Computed values

| compound | system | theory | remark | zero-point vibrational energy (ZPVE) correction to the forward barrier height, with H [eV] | ΔE_ZPE‡ (forward, D) [eV] | ZPE correction to the reverse activation energy (H) [eV] | ΔZPE of the reverse barrier with deuterium [eV] | change in reaction energy due to zero-point energy, for hydrogen [eV] | difference in zero-point energy between products and reactants, with deuterium [eV] |
|---|---|---|---|---|---|---|---|---|---|
| normal Si–N bond at the polar-face nitrided SiO₂/4H-SiC interfaces | 1.6 Å into the amorphous SiO2 from interface 1, the Si face, (0001), of 4H-SiC against nitrided SiO2, total charge 0, reaction: Si-N + H2 → Si-H + H-N | r2SCAN meta-GGA | one path at one site in one model; may include a change elsewhere in the stack; only H's modes are counted; not checked against measurements | 0.074 | 0.052 | -0.170 | -0.120 | 0.244 | 0.173 |